According to ωB97M-V/SMD//B3LYP-D4 with no outer waters, the aqueous conversion of [Cu(C3H4N2)(H2O)4]²⁺ (square pyramidal, doublet, ligand bound by 1 ring N, protonated at ring N) to [Cu(C3H4N2)(H2O)5]²⁺ (octahedral, doublet, ligand bound by 1 ring N, protonated at ring N) (balanced by liquid water; ligand, in any protonation state: imidazole) (remark: not checked against measurements) has a standard free energy change ΔG° at 25 °C of -1.1 kJ/mol.